DFT results

At the r²SCAN level, Zr$_{3}$Cu$_{5}$ (Cmce) shows a ΔE$_{f}$ of -0.08 eV/atom.
At the r2SCAN+rVV10 level, Ag$_{2}$InAs (Amm2) shows a ΔE$_{f}$ of -0.06 eV/atom.
At the r2SCAN+rVV10 level, In$_{2}$V$_{2}$Te$_{5}$ (P-6m2) shows a ΔE$_{f}$ of -0.43 eV/atom.
According to r2SCAN+rVV10, LaGeP$_{2}$ (P1) has a ΔE$_{f}$ of -0.92 eV/atom.
According to r²SCAN, SrSc2O2 (P4/mmm) has a ΔE$_{f}$ of -2.48 eV/atom.
At the r²SCAN level, MnAl$_{3}$C$_{3}$ (R3m) shows a ΔE$_{f}$ of 0.00 eV/atom.
According to r²SCAN, AcNiO$_{2}$ (P4/mmm) has a ΔE$_{f}$ of -2.41 eV/atom.
According to r²SCAN, Ba$_{4}$Mn$_{6}$BiSbAs$_{6}$ (P4mm) has a ΔE$_{f}$ of -0.94 eV/atom.
According to r²SCAN, Mg$_{3}$NbO$_{5}$ (P1) has a ΔE$_{f}$ of -2.90 eV/atom.
At the r2SCAN+rVV10 level, Sb$_{2}$B$_{3}$N$_{3}$Te$_{2}$S (P321) shows a ΔE$_{f}$ of -0.83 eV/atom.
According to r²SCAN, Sr$_{10}$Mg$_{5}$WMo$_{4}$O$_{30}$ (P-1) has a ΔE$_{f}$ of -2.92 eV/atom.
According to HSE, zinc-blende GeSi has a ΔE$_{f}$ of 0.02 eV/atom.